Simulation summary

Formula  Space group  Case  Functional  Result
NiAg2Al3  P3m1  -  optPBE-vdW  density of states within about 0.2 eV of the Fermi energy 0.404 states/eV per atom
HfV$_2$CrN$_4$  Cmmm, orthorhombic  with the lattice vectors of TiV$_2$CrN$_4$  MS-B86bl  density of states within about 0.2 eV of the Fermi energy 0.648 states/eV per atom; spin polarisation in the vicinity of the Fermi level 51.94 %; largest on-site spin moment 2.410 μB